DFT results

Calculations on ReBe4Cd3Sn8P16 [I-4] with r²SCAN yield an elastic shear modulus of 38 GPa and a Young's modulus E of 96 GPa.
Measurements on ZnSiP2 (I-42d) find a smallest direct gap of 3.03 eV (80 K, thermoreflection). Calculations on chalcopyrite ZnSiP2 [I-42d] with HSE yield a calculated minimum direct band gap of 1.96 eV.